YRh2Sn (I4/mmm), (100) surface, 8.9 Å film by HSE06 (remark: doubtful) → work function 3.55 eV
CrB-type ScSi (Cmcm), (100) surface, 4.0 Å film by r2SCAN+D3(BJ)-ATM → work function 4.09 eV
NdRuAsO (P4/nmm), (100) slab, 4.0 Å thick layer by PBEsol+SOC → work function 4.24 eV
La5PSb4 (I4/mmm), (100) surface, 9.0 Å film by LDA (remark: doubtful) → work function 3.72 eV
Hf-Ti-Ni compound HfTiNi2, (11-20) surface slab, slab thickness of about 8 Å, surface indexed in the ordered cell by HSE06 → work function 3.84 eV
Ru-Ir compound RuIr (P-3m1), (10-10) slab, 7.0 Å thick layer by WC → work function 5.24 eV
La2AsSe (I41/amd), (001) surface, 12.1 Å film by MS1 (remark: doubtful) → work function 2.54 eV
Sc-Ir-In compound Sc5Ir4In (P4/mmm), (110) slab, 8.8 Å thick layer by PBEsol → work function 3.99 eV
Ta-Pd compound TaPd2 (Immm), (100) slab, 4.3 Å thick layer by mBEEF → work function 4.59 eV
lanthanum cobalt germanide LaCoGe3 (I4mm), (100) slab, 8.6 Å thick layer by optPBE-vdW → work function 4.14 eV
TaCo3 (I4/mmm), (100) surface, 5.4 Å film by BEEF-vdW → work function 4.65 eV
Sn4PSe3 (I4/mmm), (100) slab, 5.8 Å thick layer by HSE06 (remark: doubtful) → work function 4.58 eV